Calculated properties

r2SCAN on r2SCAN+rVV10 geometries predicts that an unsupported (-111) nanosheet comprising 6 cationic layers of m-Hf0.5Zr0.5O2 (P21/c) (Hf and Zr in alternate planes, with 2 H2O taken up on each face, doped with 1 Ge for Hf per 44 Å² cell, dopants in the middle layers) (remark: not checked against measurements; sensitive to the arrangement of H; its sign can depend on which middle layer the dopants took) has a change on doping in the vacuum-level step (face with the higher vacuum level before doping minus face with the lower vacuum level before doping) of 0.02 eV.

PBEsol on r2SCAN+rVV10 geometries gives a free-standing (0001) film of 7 cation layers cut from wurtzite (P63mc) ZnO (2×2 cell, with 2 × (OH⁻ added on the positive face and H⁺ added on the negative face), doped with 2 N for O and 1 O vacancy per 36 Å² cell, dopants in the middle layers) (remark: not checked against measurements; unsure, as the film's gap is nearly or fully closed in r2SCAN+rVV10; sensitive to the arrangement of H; its sign can depend on which middle layer the dopants took) a change on doping in the vacuum-level step (polarization's positive face minus polarization's negative face) of 0.06 eV.

PBEsol on r2SCAN+rVV10 geometries predicts that a free-standing (-111) film of 6 cation layers cut from monoclinic (P21/c) Hf0.5Zr0.5O2 (Hf and Zr in alternate planes, with 2 H2O taken up on each face, doped with 1 La for Hf and 1 interstitial H per 44 Å² cell, dopants in the middle layers) (remark: not checked against measurements; sensitive to the arrangement of H; its sign can depend on which middle layer the dopants took) has a change on doping in the vacuum-level step (face with the higher vacuum level before doping minus face with the lower vacuum level before doping) of -0.63 eV.

LDA on r2SCAN+rVV10 geometries gives an unsupported (0001) nanosheet of 7 cation layers taken from the wurtzite polymorph of AlN (P6_3mc) (2×2 cell, with 3 × (OH⁻ added on the positive face and H⁺ added on the negative face), doped with 1 In for Al per 33 Å² cell, dopants in the outermost cation layer at the polarization's positive face) (remark: not checked against measurements; sensitive to the arrangement of H) a change on doping in the vacuum-level step (polarization's positive face minus polarization's negative face) of 0.05 eV.

r2SCAN+rVV10 predicts that a free-standing (100) slab of polar orthorhombic (Pca21) Hf0.5Zr0.5O2 with 6 cation layers (polar axis c, Hf and Zr in alternate planes, 1×2 cell, bare, doped with 1 Y for Hf and 1 interstitial H per 51 Å² cell, dopants in the middle layers) (remark: not checked against measurements; the doped film is only metastable; its sign can depend on which middle layer the dopants took) has a change on doping in the vacuum-level step (face with the higher vacuum level before doping minus face with the lower vacuum level before doping) of -0.33 eV.

r2SCAN+rVV10 predicts that a free-standing (001) slab of polar orthorhombic (Pca21) ZrO2 with 6 cation layers (polar axis c, 1×2 cell, with 2 × (OH⁻ added on the positive face and H⁺ added on the negative face), doped with 1 N for O and 1 F for O per 53 Å² cell, dopants in the outermost cation layer at the polarization's negative face) (remark: not checked against measurements; sensitive to the arrangement of H) has a change on doping in the vacuum-level step (polarization's positive face minus polarization's negative face) of -0.75 eV.

PBEsol on r2SCAN+rVV10 geometries gives a free-standing (001) film of 6 cation layers cut from polar orthorhombic (Pca21) Hf0.5Zr0.5O2 (polar axis c, Hf and Zr in alternate planes, 1×2 cell, with 2 × (OH⁻ added on the positive face and H⁺ added on the negative face), doped with 1 Ba for Hf and 1 O vacancy per 53 Å² cell, dopants in the middle layers) (remark: not checked against measurements; includes a rearrangement of a face; sensitive to the arrangement of H; its sign can depend on which middle layer the dopants took) a change on doping in the vacuum-level step (polarization's positive face minus polarization's negative face) of -0.40 eV.

PBEsol on r2SCAN+rVV10 geometries gives a substrate-free ZrO2 film 6 cation layers thick, cut parallel to the (101) plane of the tetragonal P42/nmc crystal (indexed on a 3.6 × 3.6 × 5.2 Å cell, with 2 H2O taken up on each face, doped with 1 La for Zr and 1 interstitial H per 45 Å² cell, dopants in the second cation layer) (remark: not checked against measurements; sensitive to the arrangement of H) a change on doping in the vacuum-level step (face near the dopants minus far face) of 0.06 eV.

r2SCAN on r2SCAN+rVV10 geometries gives a substrate-free Hf0.5Zr0.5O2 film 6 cation layers thick, cut parallel to the (101) plane of the tetragonal P42/nmc crystal (indexed on a 3.6 × 3.6 × 5.2 Å cell, Hf and Zr in alternate planes, with 2 H2O taken up on each face, doped with 1 Sr for Hf and 1 O vacancy per 45 Å² cell, dopants in the middle layers) (remark: not checked against measurements; sensitive to the arrangement of H; its sign can depend on which middle layer the dopants took) a change on doping in the vacuum-level step (face with the higher vacuum level before doping minus face with the lower vacuum level before doping) of -0.08 eV.

LDA on r2SCAN+rVV10 geometries predicts that a substrate-free Hf0.5Zr0.5O2 film 6 cation layers thick, cut parallel to the (101) plane of the tetragonal P42/nmc crystal (indexed on a 3.6 × 3.6 × 5.2 Å cell, Hf and Zr in alternate planes, with 2 H2O taken up on each face, doped with 1 Ti for Hf per 45 Å² cell, dopants in the outermost cation layer at the face with the higher vacuum level before doping) (remark: not checked against measurements; sensitive to the arrangement of H) has a change on doping in the vacuum-level step (face with the higher vacuum level before doping minus face with the lower vacuum level before doping) of -0.10 eV.

r2SCAN+rVV10 predicts that an unsupported (-111) nanosheet comprising 6 cationic layers of m-HfO2 (P21/c) (with 2 H2O taken up on each face, doped with 1 Si for Hf per 44 Å² cell, dopants in the outermost cation layer) (remark: not checked against measurements; includes a lasting rearrangement of the host; sensitive to the arrangement of H) has a change on doping in the vacuum-level step (face near the dopants minus far face) of 0.87 eV.

r2SCAN on r2SCAN+rVV10 geometries gives a free-standing (111) slab of polar orthorhombic (Pca21) ZrO2 with 6 cation layers (polar axis c, with 1 × (OH⁻ added on the positive face and H⁺ added on the negative face), doped with 1 Ge for Zr per 46 Å² cell, dopants in the outermost cation layer at the polarization's positive face) (remark: not checked against measurements; sensitive to the arrangement of H) a change on doping in the vacuum-level step (polarization's positive face minus polarization's negative face) of -0.29 eV.

LDA on r2SCAN+rVV10 geometries gives an unsupported (0001) nanosheet of 7 cation layers taken from the wurtzite polymorph of ZnO (P6_3mc) (2×2 cell, with 2 × (OH⁻ added on the positive face and H⁺ added on the negative face), doped with 1 Be for Zn per 36 Å² cell, dopants in the outermost cation layer at the polarization's positive face) (remark: not checked against measurements; sensitive to the arrangement of H) a change on doping in the vacuum-level step (polarization's positive face minus polarization's negative face) of 0.89 eV.

PBEsol on r2SCAN+rVV10 geometries gives an unsupported (0001) nanosheet of 7 cation layers taken from the wurtzite polymorph of GaN (P6_3mc) (2×2 cell, with 3 × (OH⁻ added on the positive face and H⁺ added on the negative face), doped with 1 Sc for Ga per 35 Å² cell, dopants in the middle layers) (remark: not checked against measurements; sensitive to the arrangement of H; its sign can depend on which middle layer the dopants took) a change on doping in the vacuum-level step (polarization's positive face minus polarization's negative face) of -0.02 eV.

LDA on r2SCAN+rVV10 geometries gives a free-standing (100) slab of polar orthorhombic (Pca21) Hf0.5Zr0.5O2 with 6 cation layers (polar axis c, Hf and Zr in alternate planes, 1×2 cell, bare, doped with 2 Ga for Hf and 1 O vacancy per 51 Å² cell, dopants in the middle layers) (remark: not checked against measurements; the doped film is only metastable; its sign can depend on which middle layer the dopants took) a change on doping in the vacuum-level step (face with the higher vacuum level before doping minus face with the lower vacuum level before doping) of 0.64 eV.

PBEsol on r2SCAN+rVV10 geometries gives a free-standing (111) slab of polar orthorhombic (Pca21) ZrO2 with 6 cation layers (polar axis c, with 1 × (OH⁻ added on the positive face and H⁺ added on the negative face), doped with 1 Sr for Zr and 1 O vacancy per 46 Å² cell, dopants in the middle layers) (remark: not checked against measurements; the doped film is only metastable; sensitive to the arrangement of H; its sign can depend on which middle layer the dopants took) a change on doping in the vacuum-level step (polarization's positive face minus polarization's negative face) of 0.10 eV.